{"formula": "Al2SbAs", "sg": "P-4m2", "case": "O at an interstitial site, chemically ordered alloy", "xc": "DD-RSH-CAM", "O–Al nearest-neighbour bond length for charge +1 [Å]": 1.80, "O–Al nearest-neighbour bond length for charge 0 [Å]": 1.79, "O–Al nearest-neighbour bond length for charge -1 [Å]": 1.82, "O–Al nearest-neighbour bond length for charge -2 [Å]": 1.99}
{"formula": "solid Fe(C12H12) (C12H12 has SMILES c1c[cH-]c(CCc2ccc[cH-]2)c1)", "case": "molecular crystal, space group Pbca, Z = 8", "xc": "PBE0-D4//rev-vdW-DF2", "remark": "the same calculation in rev-vdW-DF2 missed its lab check on differences between like compounds", "electronic sublimation energy (no vibrational corrections) [kJ/mol]": 82.9, "sublimation enthalpy at 298 K, estimated as the static lattice energy magnitude minus 2RT [kJ/mol]": 77.9, "D4 contribution to ΔE_sub (static) [kJ/mol]": 86.2}
{"formula": "a-InGaO (In:Ga = 1:1)", "case": "In atom (bonded to 5 O; 3.96 Å from the defect) at interstitial H (charge -1; as H on metal; nearest metals In at 1.8 Å, Ga at 2.9 Å, Ga at 3.0 Å, Ga at 3.2 Å and Ga at 3.3 Å)", "xc": "HSE06 on r2SCAN geometries", "remark": "such values missed their lab check, which had only other elements; a learned potential made the glass; usually not the lowest form at this charge", "nuclear quadrupole interaction constant C_Q(¹¹⁵In) [MHz]": 319}
{"formula": "amorphous In-Ga-Zn-O (In:Ga:Zn = 1:4:1)", "case": "11 O atoms (those within 4 Å of the defect) at an O vacancy (charge +2; the missing O was bonded to 2 Ga and 2 Zn; nearest metals Ga at 2.0 Å, Zn at 2.4 Å, Ga at 2.8 Å, Zn at 2.9 Å and Zn at 3.3 Å)", "xc": "r2SCAN meta-GGA", "remark": "not checked against measurements; a learned potential made the glass; without the cell's charged background, about 0.2 eV higher per unit of positive charge", "average initial-state O 1s core-level binding energy shift relative to the same atoms in the defect-free structure [eV]": 0.12}
{"formula": "amorphous In-Ga-Zn-O (In:Ga:Zn = 10:1:1)", "case": "In atom (bonded to 5 O and 1 H; to 5 O without the defect; 1.97 Å from the defect) at interstitial H (charge -1; as H on metal; nearest metals In at 1.9 Å, In at 2.0 Å, Zn at 2.5 Å, In at 3.0 Å and In at 3.6 Å)", "xc": "r2SCAN meta-GGA", "remark": "not checked against measurements; a learned potential made the glass; usually not the lowest form at this charge; without the cell's charged background, about 0.2 eV higher per unit of positive charge; with the core hole its sign may differ", "ΔE_B(In 1s, initial state) with respect to the pristine-film In average [eV]": -0.15, "initial-state contribution to the In 1s binding energy shift, referenced to the same atom with no defect present [eV]": -0.23}
{"formula": "surface step SiH3CH3(ads) → CH3(ads) + SiH3(ads) on Co/Si-terminated CoSi(100) with a preadsorbed CH2CHCH2 coverage of 3.4 nm⁻²", "case": "surface cell area 1.17 nm²", "xc": "rev-vdW-DF2", "remark": "the layer rearranges into a higher form than its reference, and a lower one may exist", "C-Si bond length in the transition state (breaking bond) [Å]": 2.98, "ν‡ (magnitude of the imaginary frequency, fixed slab) [1/cm]": 290, "net QTAIM charge on the adsorbate in the transition state [e]": -0.30, "ZPVE correction to the forward barrier height [eV]": -0.05}
{"formula": "clean monoclinic HfO2(-111) surface", "case": "C atom (in CH3S; bonded to 3 H and S) of reacted MeSH (split into CH3S (on Hf) and H (on O)), surface coverage 0.76 nm⁻²", "xc": "r2SCAN on r2SCAN+rVV10 geometries", "remark": "other products may be lower", "ground-state Bader charge of C [e]": -0.19, "final-state partial charge on C from Bader analysis, including the charge of the core hole [e]": -1.16, "adsorbate Bader electron gain in the core-hole state (overstates charge transfer)": 0.23}
{"formula": "N_3≡As configuration, As substituting for the dangling-bond Si, near the interface of Si3N4 on the polar Al0.25Ga0.75N faces", "case": "N-face (000-1) Al0.25Ga0.75N/a-Si3N4 interface 2, 5.1 Å into the Si3N4", "xc": "r2SCAN meta-GGA", "remark": "one site in one model; shallow levels aren't counted", "most stable defect charge state with the Fermi energy at the valence-band maximum of Al0.25Ga0.75N [e]": 0.00, "q (E_F at Al0.25Ga0.75N CBM) [e]": -1}